When SiFI(a) → SiI(a) + F(a) on the Si-terminated (112) face of the tetragonal polymorph of WSi2 is calculated with optB88-vdW//rev-vdW-DF2 (remark: the same calculation in rev-vdW-DF2 missed its lab check), the barrier height from the adsorbed reactant to the transition state is 0.75 eV.
When the reaction Ni(iPr-dad)* → Ni* + iPr-dad* on Ni-terminated δ-Ni2Si(100) (axes b < a < c) (iPr-dad: 1,4-diisopropyl-1,4-diazabutadiene) is calculated with rev-vdW-DF2 (remark: this method missed its lab check; an earlier saddle may be higher), the barrier height from the adsorbed reactant to the transition state is 0.51 eV.
We ran optB88-vdW//rev-vdW-DF2 on the surface reaction MoO(OH)Cl2_ads → MoO2Cl2_ads + H_ads on single-crystal Mo(110) (remark: the same calculation in rev-vdW-DF2 missed its lab check) and found that its barrier height from the adsorbed reactant to the transition state is 0.58 eV.
We ran optB88-vdW//rev-vdW-DF2 on the dissociation of Ta(NH)Br2* into Ta(NH)Br* and Br* on N-terminated ε-TaN(10-11) (remark: the same calculation in rev-vdW-DF2 missed its lab check; the saddle is mainly another motion than the bond's breaking) and found that its barrier height from the adsorbed reactant to the transition state is 0.48 eV.
When the Ni(CH2CHCH2)_ads → Ni_ads + CH2CHCH2_ads step on the Si-terminated NiSi2(111) surface is calculated with rev-vdW-DF2 (remark: this method missed its lab check; the saddle is mainly another motion than the bond's breaking), the barrier height from the adsorbed reactant to the transition state is 0.88 eV.
We ran rev-vdW-DF2 on BN* + * → B* + N* on Ru(10-15), with * a surface site (remark: this method missed its lab check) and found that its barrier height from the adsorbed reactant to the transition state is 1.50 eV.
We ran rev-vdW-DF2 on the dissociation of adsorbed cyclo[CH(SiCl3)CHCHCHCH] into adsorbed Cp and SiCl3 on the Si-terminated (10-11) surface of hexagonal MoSi2 (remark: this method missed its lab check) and found that its barrier height from the adsorbed reactant to the transition state is 1.85 eV and its ETS − E(gas-phase reactant) is 0.47 eV.
When the reaction Al(N(CH3)2)(iPr-amd)* → Al(iPr-amd)* + N(CH3)2* on Al/Ni-terminated NiAl(110) (iPr-amd: N,N'-diisopropylacetamidinate) is calculated with RPBE//rev-vdW-DF2 (remark: the saddle has no imaginary mode on a rigid slab; the saddle is mainly another motion than the bond's breaking), the barrier height from the adsorbed reactant to the transition state is 1.01 eV.